DFT results

* a-(Hf₀.₇₃Ti₀.₂₇)O₂: r²SCAN+rVV10 (remark: a learned potential made the glass; this method failed its lab check; its conductivities tend to be low) Allen–Feldman κ at 100 K 0.412 W/(m K), Allen–Feldman κ at 150 K 0.586 W/(m K), Allen–Feldman κ at 200 K 0.722 W/(m K), Allen–Feldman κ at 250 K 0.822 W/(m K), Allen–Feldman κ at 400 K 0.988 W/(m K), Allen–Feldman κ at 500 K 1.04 W/(m K)
* a-Si₂₇.₆Zr₇.₂Al₅.₂O₂₅.₂N₃₄.₈: r²SCAN+rVV10 (remark: a learned potential made the glass; this method failed its lab check; its conductivities tend to be low) Allen–Feldman κ at 600 K 1.26 W/(m K)
* a-Al₃₉.₁Si₅.₃O₂₇.₈N₂₇.₈: r²SCAN+rVV10 (remark: a learned potential made the glass; this method failed its lab check; its conductivities tend to be low) Allen–Feldman κ at 600 K 1.86 W/(m K)
* a-Zr-Hf-Al-O (cation ratio Zr:Hf:Al = 83:10:7): r²SCAN+rVV10 (remark: a learned potential made the glass; this method failed its lab check; its conductivities tend to be low) Allen–Feldman κ at 100 K 0.479 W/(m K), Allen–Feldman κ at 150 K 0.689 W/(m K), Allen–Feldman κ at 200 K 0.840 W/(m K), Allen–Feldman κ at 250 K 0.946 W/(m K), Allen–Feldman κ at 400 K 1.11 W/(m K), Allen–Feldman κ at 500 K 1.16 W/(m K)
* a-IZO (Zn:In = 54:46): r²SCAN+rVV10 (remark: a learned potential made the glass; this method failed its lab check; its conductivities tend to be low) Allen–Feldman κ at 100 K 0.460 W/(m K), Allen–Feldman κ at 150 K 0.590 W/(m K), Allen–Feldman κ at 200 K 0.678 W/(m K), Allen–Feldman κ at 250 K 0.736 W/(m K), Allen–Feldman κ at 400 K 0.824 W/(m K), Allen–Feldman κ at 500 K 0.849 W/(m K)
* a-ITZO (Sn:Zn:In = 49:26:25): r²SCAN+rVV10 (remark: a learned potential made the glass; this method failed its lab check; its conductivities tend to be low) Allen–Feldman κ at 100 K 0.444 W/(m K), Allen–Feldman κ at 150 K 0.582 W/(m K), Allen–Feldman κ at 200 K 0.676 W/(m K), Allen–Feldman κ at 250 K 0.741 W/(m K), Allen–Feldman κ at 400 K 0.842 W/(m K), Allen–Feldman κ at 500 K 0.872 W/(m K)
* a-Bi-Al-Zn-O (cation ratio Bi:Al:Zn = 63:24:13): r²SCAN+rVV10 (remark: a learned potential made the glass; this method failed its lab check; its conductivities tend to be low) Allen–Feldman κ at 600 K 0.584 W/(m K)
* a-ZTO (Sn:Zn = 66:34): r²SCAN+rVV10 (remark: a learned potential made the glass; this method failed its lab check; its conductivities tend to be low) Allen–Feldman κ at 100 K 0.451 W/(m K), Allen–Feldman κ at 150 K 0.599 W/(m K), Allen–Feldman κ at 200 K 0.702 W/(m K), Allen–Feldman κ at 250 K 0.773 W/(m K), Allen–Feldman κ at 400 K 0.884 W/(m K), Allen–Feldman κ at 500 K 0.917 W/(m K)
* amorphous As32Si25Te43: r²SCAN+rVV10 (remark: a learned potential made the glass; this method failed its lab check; its conductivities tend to be low) Allen–Feldman κ at 600 K 0.130 W/(m K)
* a-B₀.₃₈₅C₀.₆₁₅:H (9 at.% H, 2.450 g/cm3): r²SCAN+rVV10 (remark: a learned potential made the glass; this method failed its lab check; its conductivities tend to be low) Allen–Feldman κ at 600 K 2.50 W/(m K)
* a-Se-Ge-As-In (9 at.% Ge, 5 at.% As and 5 at.% In, balance Se): r²SCAN+rVV10 (remark: a learned potential made the glass; this method failed its lab check; its conductivities tend to be low) Allen–Feldman κ at 100 K 0.125 W/(m K), Allen–Feldman κ at 150 K 0.131 W/(m K), Allen–Feldman κ at 200 K 0.134 W/(m K), Allen–Feldman κ at 250 K 0.135 W/(m K), Allen–Feldman κ at 400 K 0.136 W/(m K), Allen–Feldman κ at 500 K 0.137 W/(m K)
* a-Hf₂₇.₄La₉Si₂.₇O₃₄.₇N₂₆.₁: r²SCAN+rVV10 (remark: a learned potential made the glass; this method failed its lab check; its conductivities tend to be low) Allen–Feldman κ at 600 K 0.844 W/(m K)
* amorphous Ga46In35Sn19 oxide: r²SCAN+rVV10 (remark: a learned potential made the glass; this method failed its lab check; its conductivities tend to be low) Allen–Feldman κ at 100 K 0.434 W/(m K), Allen–Feldman κ at 150 K 0.574 W/(m K), Allen–Feldman κ at 200 K 0.671 W/(m K), Allen–Feldman κ at 250 K 0.738 W/(m K), Allen–Feldman κ at 400 K 0.843 W/(m K), Allen–Feldman κ at 500 K 0.875 W/(m K)
* amorphous Hf59Zr41 oxynitride with 27% N: r²SCAN+rVV10 (remark: a learned potential made the glass; this method failed its lab check; its conductivities tend to be low) Allen–Feldman κ at 600 K 1.01 W/(m K)
* a-SiB₄C₁₅ (2.945 g/cm3): r²SCAN+rVV10 (remark: a learned potential made the glass; this method failed its lab check; its conductivities tend to be low) Allen–Feldman κ at 600 K 2.68 W/(m K)
* a-Si-Mg-Al-O (cation ratio Si:Mg:Al = 56:36:8): r²SCAN+rVV10 (remark: a learned potential made the glass; this method failed its lab check; its conductivities tend to be low) Allen–Feldman κ at 600 K 1.20 W/(m K)